Computed values

Compound & Space group & System & Method & Result \\
\hline
CaMn$_2$PN & Cmcm, no. 63 & evaluated at temperature T = 600 K & r2SCAN meta-GGA & lattice thermal conductivity 5.3 W/(m K); isotopically pure lattice thermal conductivity 5.3 W/(m K); lattice thermal conductivity in 100 nm grains 4.1 W/(m K); lattice thermal diffusivity 1.9 mm²/s; isochoric heat capacity 2.73 MJ/(m³ K); heat capacity weighted anharmonic linewidth percent of frequency 2.4 \\
BiRhO3 & R3c & at 300 K & r2SCAN meta-GGA & lattice thermal conductivity 9.9 W/(m K); isotopically pure lattice thermal conductivity 9.9 W/(m K); lattice thermal conductivity in 100 nm grains 5.3 W/(m K); lattice thermal diffusivity 3.7 mm²/s; isochoric heat capacity 2.69 MJ/(m³ K); heat capacity weighted anharmonic linewidth percent of frequency 2.0 \\
Cs$_3$In$_2$Cl$_9$ & R-3c, no. 167 & evaluated at temperature T = 300 K & r²SCAN+rVV10 & lattice thermal conductivity 0.51 W/(m K); isotopically pure lattice thermal conductivity 0.51 W/(m K); lattice thermal conductivity in 100 nm grains 0.45 W/(m K); lattice thermal diffusivity 0.38 mm²/s; isochoric heat capacity 1.34 MJ/(m³ K); heat capacity weighted anharmonic linewidth percent of frequency 5.8 \\
SrMgAsF & P4/nmm & at 300 K & r2SCAN meta-GGA & lattice thermal conductivity (a) 6.7 W/(m K); lattice thermal conductivity (b) 6.7 W/(m K); lattice thermal conductivity (c) 2.8 W/(m K) \\